First-principles data

- TaRu3Si2 (space group P4/mmm): r²SCAN volume 13.4 Å^3/atom